First-principles data

With PBEsol, we obtain for Cd3Mg3Se5Te (Cm) a computed band gap of 1.07 eV.

With r2SCAN-L, we obtain for Hf_{Zn} in ilmenite zinc tin trioxide (substituted fraction x = 1/8) (remark: doubtful: it includes the strain energy of another functional's geometry) a substitution energy of -4.02 eV.

Calculations on the SrLaAgSe₃(010) surface (P2₁/m, no. 11) (8.5-Å-thick slab) with HISS+SOC yield a computed band gap of 2.74 eV.

Calculations on Pd6CuZn2 (Fmmm) with HSE06 yield a computed band gap of 0.00 eV.

Calculations on V₁₃Mo₃ (Amm2, no. 38) with r2SCAN yield an electronic DOS in a window of about ±0.4 eV centered on the Fermi energy of 1.324 states/eV per atom.

With HISS, we obtain for TiMnO₄ (Cccm, no. 66) a computed largest energy gap near the Fermi level of 3.850 eV, a computed highest occupied to lowest unoccupied eigenvalue gap of 3.850 eV and a maximum spin magnetic moment on a single atom of 2.772 μ_B.

With PBEsol, we obtain for a (110) thin film of MnFeAl₂ (thickness ~8 Å, In replacing the outermost Al atoms) a WF of 4.14 eV.

Calculations on the ScHfIrPd(110) surface (F4̄3m, no. 216) (6.9-Å-thick slab) with PBEsol yield an electronic DOS in a window of about ±0.2 eV centered on the Fermi energy of 0.710 states/eV per atom.

With PBEsol, we obtain for the Ni₃Te₂Se₄(110) surface (C2/m, no. 12) (14.4-Å-thick slab) an electronic DOS in a window of about ±0.2 eV centered on the Fermi energy of 0.618 states/eV per atom.

Calculations on the Sc₆RuCo(100) surface (I4/mmm, no. 139) (6.7-Å-thick slab) with r2SCAN yield a magnetization M of 0.14 Bohr magnetons per atom.

With r2SCAN, we obtain for N_{O} (next to 1 Nb and 2 V) in VNbO₄ (I4̄m2, no. 119) (substituted fraction x = 1/20) (remark: doubtful: the average over energy may be far from the value at the Fermi level itself, and can even change the other way) an electronic DOS in a window of about ±0.4 eV centered on the Fermi energy of 0.248 states/eV per atom.

Calculations on Cu_{Ca} in Ca₆VO₈ (Fm3̄m, no. 225) (substituted fraction x = 1/12) with PBEsol (remark: doubtful: the average over energy may be far from the value at the Fermi level itself, and can even change the other way) yield an electronic DOS in a window of about ±0.4 eV centered on the Fermi energy of 0.271 states/eV per atom and a spin polarization near EF of 73.28 %.

With PBEsol, we obtain for neutral Va_{W} in WRuNi₂ (P4/mmm, no. 123) (32-atom supercell, elemental reference states) a formation energy E_f of 1.66 eV.

With r2SCAN, we obtain for the La₂PtAl₆Si₄(101̄1) surface (R3̄m, no. 166) (3.6-Å-thick slab) a WF of 4.10 eV.

With r2SCAN, we obtain for neutral Hᵢ in GaAl₆As₆Sb (R3m, no. 160) (calculated in a cell of 42 atoms) a largest displacement of a host atom of 0.414 Å.

Calculations on the Cs₂IrFCl₅(100) surface (I4mm, no. 107) (3.6-Å-thick slab) with HSE03 yield a maximum spin magnetic moment on a single atom of 0.585 μ_B.

Calculations on Pb_{Cr} in PdCr₂Te₄ (I4₁/amd, no. 141) (substituted fraction x = 1/8) with LDA (remark: doubtful: it includes the strain energy of another functional's geometry) yield a substitution energy of 0.07 eV.

Calculations on Mn_{Cu} in ZrCuSi (Pnma, no. 62) (substituted fraction x = 1/8) with r2SCAN+SOC yield an electronic DOS in a window of about ±0.4 eV centered on the Fermi energy of 0.456 states/eV per atom.

Calculations on stannite copper cadmium tin sulphide (I4̄2m, no. 121) with HSE06 yield a computed highest occupied to lowest unoccupied eigenvalue gap of 1.050 eV.

With PBEsol+DMFT, we obtain for ZrNbMoIr (F4̄3m, no. 216) a largest screened d-shell local moment in the paramagnetic phase of 0.066 μ_B and a largest unscreened (instantaneous) d-shell local moment of 1.718 μ_B.

With mBEEF, we obtain for the ThZrTiO₆(010) surface (Cm, no. 8) (7.8-Å-thick slab) (remark: doubtful: it includes the strain energy of another functional's geometry) a surface energy σ of 0.92 J m⁻².

Calculations on Ag substituting for Ir in Sr4IrO6 (R-3c) (1 in 4) with r2SCAN+rVV10 yield a net μ_spin per cell of 6 μ_B and a maximum spin magnetic moment on a single atom of 0.747 μ_B.

With PBEsol, we obtain for Sc₆Bi₃TeS₂ (C2/m, no. 12) a polycrystalline longitudinal elastic wave velocity vl of 4.435 km s⁻¹, a transverse acoustic velocity vT in polycrystalline form of 2.482 km s⁻¹ and an elastic Debye temperature θD of 291.3 K.

With PBEsol, we obtain for Ti₃MoGe₈ (Pm, no. 6) an electronic DOS in a window of about ±0.4 eV centered on the Fermi energy of 0.497 states/eV per atom and a mixing energy relative to TiGe₂ and MoGe₂ in the Pnma structure of 62.68 meV per atom.

With BEEF-vdW, we obtain for the Cu₃Sn(112̄0) surface (P6₃/mmc, no. 194) (13.7-Å-thick slab) (remark: doubtful: it includes the strain energy of another functional's geometry) a surface energy σ of 0.93 J m⁻².

Calculations on BaSrGeO₄ (P2₁/m, no. 11) with r2SCAN yield an a of 5.834 Å, a unit cell dimension b of 5.938 Å, a cell parameter along the c axis of 7.263 Å and a conventional unit cell angle β of 109.0 deg.

With r2SCAN+SOC, we obtain for the BaIrGa₂(101̄0) surface (R3̄m, no. 166) (12.3-Å-thick slab) a computed band gap of 0.00 eV.

Calculations on the (010) surface of HgZnS2 (Cm) (9.8 Å film) with HSE06 yield a nearest-neighbor distance averaged over all atoms of 2.363 Å, a separation of the film's two opposite outermost atomic planes of 8.435 Å and a shortest interatomic contact of 2.270 Å.

Calculations on the Mg₂Cd₃STe₄(100) surface (Imm2, no. 44) (9.0-Å-thick slab) with HSEsol yield an ionisation energy of 6.21 eV.

Calculations on Mn_{Ti} in K₂TiNbO₆ (P4mm, no. 99) (substituted fraction x = 1/4) with r2SCAN-L yield an electronic DOS in a window of about ±0.4 eV centered on the Fermi energy of 0.201 states/eV per atom, a spin polarization near EF of -17.69 %, a net μ_spin per cell of 2.533 μ_B and a maximum spin magnetic moment on a single atom of 0.736 μ_B.

With vdW-DF, we obtain for a 2D form of ordered Hf₀.₆Ti₀.₄S₂ an ionisation energy of 6.32 eV.

With r2SCAN, we obtain for the (001) surface of NaRuBi2O6 (P21/c) (12.0 Å film) (remark: not the ground state) an ionisation energy of 4.52 eV.